Calculated properties

r2SCAN-D4/SMD//B3LYP-D4 gives the aqueous cleavage of the In-O bond of In(OH)2(H2O)-OGa(OH)2(H2O) (a cluster model of an oxide of In, Ga, Zn or Sn, such as IGZO or ITO) by HF2⁻ (1 M etchant, 3 more waters treated explicitly, bond from the metal to the incoming group forms first) (remark: this method missed its lab check; includes the metal's uptake of water; the metal may hold too few waters; forms with a further bridge, which can be much lower, were left out) a free energy of the product complex with respect to the isolated reactants at 25 °C of -55.1 kJ mol⁻¹.
ωB97M-V/C-PCM//B3LYP-D4 predicts that the breaking of the In-O bond in a cluster model of In2O3, In(OH)2(H2O)-OIn(OH)2(H2O), on reaction with HF2⁻ in the aqueous phase (1 M etchant, 3 more waters treated explicitly, bond from the metal to the incoming group forms first) (remark: this method missed its lab check; includes the metal's uptake of water; the metal may hold too few waters; forms with a further bridge, which can be much lower, were left out) has a free energy of the product complex with respect to the isolated reactants at 25 °C of -78.5 kJ mol⁻¹.
ωB97M-V/SMD//B3LYP-D4 predicts that the two-HF pathway for Si–O cleavage in the Si(OSiH3)2F-OSiH3 model of SiO2 in aqueous solution (3 more waters included explicitly, 1 mol dm⁻³ etchant with its components already associated, proceeds associatively) (remark: this method missed its lab check) has a free energy of the product complex with respect to the isolated reactants at 25 °C of 21.2 kJ mol⁻¹.
r2SCAN-D4/SMD//B3LYP-D4 gives the breaking of the Si-Ge bond in a cluster model of SiGe, Si(GeH3)2(OH)-GeH3, on reaction with HF2⁻ in the aqueous phase (associative attack at 1 molar etchant, with 3 more water molecules included explicitly) (remark: this method missed its lab check) a free energy of the product complex with respect to the isolated reactants at 25 °C of -62.3 kJ mol⁻¹.
r2SCAN-D4/SMD//B3LYP-D4 predicts that the aqueous cleavage of the Ge-Ge bond of Ge(GeH3)(OH)2-GeH3 (a cluster model of germanium) by HF with acetic acid (3 more waters included explicitly, 1 mol dm⁻³ etchant with its components already associated, proceeds associatively) (remark: this method missed its lab check) has a free energy of the product complex with respect to the isolated reactants at 25 °C of -8.5 kJ mol⁻¹.
r2SCAN-D4/SMD//B3LYP-D4 predicts that the two-HF pathway for Si–O cleavage in the Si(OH)2F-OSiH3 model of SiO2 in aqueous solution (3 more waters included explicitly, 1 mol dm⁻³ etchant with its components already associated, proceeds associatively) (remark: this method missed its lab check) has a free energy of the product complex with respect to the isolated reactants at 25 °C of -2.5 kJ mol⁻¹.
ωB97M-V/SMD//B3LYP-D4 predicts that the aqueous cleavage of the Si-Si bond of Si(SiH3)(PH2)(OH)-SiH3 (a cluster model of silicon with phosphorus) by F⁻ (associative attack at 1 molar etchant, with 3 more water molecules included explicitly) (remark: this method missed its lab check) has a free energy of the product complex with respect to the isolated reactants at 25 °C of -63.3 kJ mol⁻¹.
PBE0-D3(BJ)/SMD//B3LYP-D4 gives the aqueous cleavage of the Ti-N bond of Ti(OH)3-NHTi(OH)3 (a cluster model of the oxidised surface of a nitride of Ti) by Cl⁻ (3 further explicit waters, etchant at 1 mol/L, a path on which the metal first binds the new group) (remark: this method missed its lab check; includes the metal's uptake of water; the metal may hold too few waters; forms with a further bridge, which can be much lower, were left out) a free energy of the product complex with respect to the isolated reactants at 25 °C of -62.4 kJ mol⁻¹.
ωB97M-V/SMD//B3LYP-D4 gives the EDA-assisted Si–Si hydrolysis step in aqueous silicon etching (cluster model Si(SiH3)2(OH)-SiH3) (associative attack at 1 molar etchant, with 3 more water molecules included explicitly) (remark: this method missed its lab check) a free energy of the product complex with respect to the isolated reactants at 25 °C of -82.2 kJ mol⁻¹.
PBE0-D3(BJ)/SMD//B3LYP-D4 predicts that the breaking of the Ge-Si bond in a cluster model of SiGe, Ge(SiH3)(OH)2-SiH3, on reaction with HF2⁻ in the aqueous phase (no further explicit waters, etchant at 1 mol/L, associative path) (remark: this method missed its lab check; with so few waters the separated reactants lie too high, so the etchant seems too reactive) has a free energy of the product complex with respect to the isolated reactants at 25 °C of -16.4 kJ mol⁻¹.
r2SCAN-D4/SMD//B3LYP-D4 gives the H2SO4-aided reaction of Si(OH)3-NH2 (SiN cluster model) with liquid water to break the Si-N bond (3 more waters included explicitly, 1 mol dm⁻³ etchant with its components already associated, proceeds associatively) (remark: this method missed its lab check) a free energy of the product complex with respect to the isolated reactants at 25 °C of -88.7 kJ mol⁻¹.
LC-ωPBE-D3(BJ)/SMD//B3LYP-D4 gives the aqueous cleavage of the Sn-O bond of Sn(OH)3-OZn(OH)(H2O)2 (a cluster model of an oxide of In, Ga, Zn or Sn, such as IGZO or ITO) by HF (1 M etchant, 3 more waters treated explicitly, bond from the metal to the incoming group forms first) (remark: this method missed its lab check; includes the metal's uptake of water; the metal may hold too few waters; forms with a further bridge, which can be much lower, were left out) a free energy of the product complex with respect to the isolated reactants at 25 °C of -94.0 kJ mol⁻¹.
r2SCAN-D4/SMD//B3LYP-D4 gives the aqueous cleavage of the Hf-O bond of Hf(OH)3-OZr(OH)3 (a cluster model of doped or mixed HfO2) by HF with H3O⁺ (microsolvated by 3 additional H2O, c(preassociated etchant) = 1 mol/L, entering ligand first adds to the metal center) (remark: this method missed its lab check; includes the metal's uptake of water; the metal may hold too few waters; forms with a further bridge, which can be much lower, were left out) a free energy of the product complex with respect to the isolated reactants at 25 °C of -163.2 kJ mol⁻¹.
ωB97M-V/C-PCM//B3LYP-D4 gives the aqueous cleavage of the Si-C bond of Si(OH)3-C≡CH (a cluster model of a low-k film, as made or after a plasma) by HF2⁻ (3 further explicit waters, etchant at 1 mol/L, associative path) (remark: this method missed its lab check) a free energy of the product complex with respect to the isolated reactants at 25 °C of -62.3 kJ mol⁻¹.
LC-ωPBE-D3(BJ)/SMD//B3LYP-D4 gives the reaction of H3PO4 with Ge(OH)2F–OGe(OH)3 (model compound for GeO2) that cleaves the Ge–O linkage in aqueous solution (associative attack at 1 molar etchant, with 3 more water molecules included explicitly) (remark: this method missed its lab check) a free energy of the product complex with respect to the isolated reactants at 25 °C of 23.7 kJ mol⁻¹.
DLPNO-CCSD(T)/CBS//B3LYP-D4 plus ωB97M-V/SMD solvation gives the aqueous cleavage of the Si-Si bond of SiH(NH2)2-SiH3 (a cluster model of silicon-rich nitride) by OH⁻ (associative attack at 1 molar etchant, with 3 more water molecules included explicitly) (remark: this method missed its lab check) a free energy of the product complex with respect to the isolated reactants at 25 °C of -100.3 kJ mol⁻¹.